Cs2Ga3 (101) (#139), t_film = 5.8 Å by HSE06 => E_vac − E_CBM 1.1 eV
Hg3Zn3SeTe5 (Pm), neutral Hg-on-Zn antisite (site 2 of 3), 24-atom cell, from the pure elements by r2SCAN => energy of formation 0.9 eV
Ag2GeSiTe4 (Fmm2), In substituting for Ge, 1 in 4 by PBEsol => substitution energy -0.5 eV
HfIrRh2 (#123), neutral Rh-on-Hf antisite defect, simulation box of 32 atoms by r2SCAN => average outward displacement of the defect's nearest neighbors -0.064 Å, greatest distance moved by any host atom 0.076 Å
CaMnF5 (#15), substitutional Bi on the Ca site, 1/4 substitution by TASK (remark: not the ground state) => net spin magnetic moment per cell 17 Bohr magnetons, highest spin magnetic moment among all atomic sites 4.122 Bohr magnetons
Ta5Au (#65) by PBEsol => elastic-constant Debye temperature T_D 250.6 K
SrCaSn (#216) by PBEsol => Voigt-Reuss-Hill Poisson ratio ν_VRH 0.250, longitudinal wave velocity of the polycrystalline aggregate 3.853 km s⁻¹, transverse sound velocity v_t of the polycrystalline aggregate 2.224 km s⁻¹, elastic-constant Debye temperature T_D 218.4 K
SrPd12 (Immm), neutral Pd vacancy (site 1 of 3), 26-atom cell by r²SCAN+D3(BJ) => electronic density of states near the Fermi level (within about 0.4 eV) 1.349 states/eV per atom
V2W5C2N5 (#156) by r2SCAN => E_form -0.5 eV per atom
MnNi2Al3 (110) (#123), t_film = 4.0 Å by LDA => electronic density of states near the Fermi level (within about 0.2 eV) 0.628 states/eV per atom, spin polarization near the Fermi level -20.85 %, highest spin magnetic moment among all atomic sites 3.470 Bohr magnetons
Sr2Cu4AsSb3 (#115), neutral Sb-on-Cu antisite defect (site 2 of 3), simulation box of 30 atoms by r2SCAN => average outward displacement of the defect's nearest neighbors 0.264 Å, greatest distance moved by any host atom 0.283 Å
Hf4CuGaC2 (P-6m2), neutral Hf vacancy (site 1 of 2), 32-atom cell by r2SCAN => electronic density of states near the Fermi level (within about 0.4 eV) 0.518 states/eV per atom
NbSnS2Se2 (#12), sheet, 1-layer-thick film by rev-vdW-DF2 => cleaving energy 0.3 J/m2
Sc2Au6In (010) (#12), t_film = 15.0 Å by MACE-MPA-0 (machine-learned potential) => surface energy σ 0.9 J/m2
Ta2W2MoN5 (#187), neutral vacant N site (next to 3 Mo and 3 W), simulation box of 40 atoms by LDA => electronic density of states near the Fermi level (within about 0.4 eV) 0.330 states/eV per atom
LiAg2NbSe4 (#111), neutral vacant Nb site, 32-atom supercell, elemental reference states by MACE-MPA-0 (machine-learned potential) => energy of formation 5.3 eV